Simulation summary

Pb<sub>3</sub>ZrTi<sub>2</sub>O<sub>9</sub> (lead zirconium titanium oxide) in Pm, no. 6, +0.75% (001) biaxial strain by revPBE → computed E<sub>g</sub>^dir 2.256 eV
TlAg2AsO4 in I-42m, on the lattice of KAg2AsO4 by PBE → computed E<sub>g</sub>^dir 1.711 eV
ordered Sc<sub>0.5</sub>In<sub>0.5</sub>N in R-3m, no. 166, -2% (10-10) biaxial strain by PBE → computed E<sub>g</sub>^dir 2.440 eV
InAl<sub>2</sub>N<sub>3</sub> (indium aluminum nitride) in Cmc2<sub>1</sub>, no. 36 by B3LYP → computed E<sub>g</sub>^dir 3.845 eV